{"formula": "α-cristobalite SiO2(101) with a single-silanol density of 4.9 nm⁻²", "case": "reaction Sn-O-H* + InMe3 → Sn-O-InMe2* + CH4 (next cycle's ligand exchange; following O-H* + SnCl4 → O-SnCl3* + HCl and then O-SnCl3* + H2O → O-SnCl2(OH)* + HCl and then O-SnCl2(OH)* + H2O → O-SnCl(OH)2* + HCl and then O-SnCl(OH)2* + H2O → O-Sn(OH)3* + HCl; the grafted Sn is bonded to one O and one OH of the surface), 1.63 nm² cell", "xc": "HSE06-D3(BJ)//r2SCAN+rVV10 with a ωB97M-V cluster correction", "remark": "r2SCAN+rVV10 missed its lab check on barriers; other bonds change too; the starting surface has a lower form", "forward barrier from the adsorbed state [eV]": 0.87, "relative energy of the TS (separated reactants = 0) [eV]": -0.18, "E(TS) − E(adsorbed products) [eV]": 1.71, "maximum rise in energy from any state to a later one on the full reaction and desorption profile [eV]": 0.87}
{"formula": "H-terminated Ge(001)-(2×1) except at the reaction site", "case": "reaction F* + H* → HF(g) (recombinative desorption) at facing atoms of two dimer rows (Ge-F and Ge-H), 2.56 nm² cell", "xc": "HSE06-D3(BJ)//r2SCAN+rVV10 with a ωB97M-V cluster correction", "remark": "r2SCAN+rVV10 missed its lab check on barriers; a state with two lone dangling bonds may have a lower, spin-polarized form", "reaction barrier [eV]": 2.47, "reverse activation barrier measured from the adsorbed final state [eV]": 0.62, "maximum uphill energy along the full pathway through desorption, from any state to any later one [eV]": 2.47}